Computed values

We ran GFN1-xTB (tight binding) on AlB₃N₂P₂ (space group R3m) (at a pressure of 9 GPa) and found that its average volume per atom is 10.0 Å³ per atom.